First-principles data

La₅P₄As, slab cut parallel to the (001) plane, ~11 Å slab cut parallel to {110} of the cubic parent structure, with Sc occupying the outermost La sites by mTASK => theoretical band gap Eg 0.00 eV
lanthanum hydride La₂H₅ (I4₁/amd) by HISS => theoretical band gap Eg 0.00 eV